Calculated properties

[MS-B86bl] Hf4C3 (space group R-3m), (11-20) surface, 8.2 Å film (remark: doubtful: it includes the strain energy of another functional's geometry): surface energy per unit area = 2.98 J/m²
[PET-OMAD-S (machine-learned potential)] Ba2GeO2Te2 (space group P21/m), (010) surface, 6.4 Å film: surface energy per unit area = 0.19 J/m²
[HSE] CsCaBr3 (space group Cmcm), (100) surface, 6.4 Å film: surface energy per unit area = 0.26 J/m²
[PET-MAD-S 1.6 (machine-learned potential)] (1 0 0) marcasite-type OsTe2 surface, 5.3 Å thick layer: surface energy per unit area = 1.61 J/m²
[PET-OMat-S (machine-learned potential)] Zr4Co (space group Ibam), (010) surface, 18.9 Å film: surface energy per unit area = 1.34 J/m²
[GGA-PBEsol] (11-20) Ag3 Co2 Cu1 surface (space group P3m1), 8.1 Å thick layer: surface energy per unit area = 1.21 J/m²
[HSE] (0 1 0) laurionite-type SrHOI surface, 6.3 Å thick layer: surface energy per unit area = 0.45 J/m²
[DFT-LDA] (0 1 0) Ag1 Bi2 F1 O3 surface (space group P2_1/m), 8.9 Å thick layer (remark: doubtful: it includes the strain energy of another functional's geometry): surface energy per unit area = 0.70 J/m²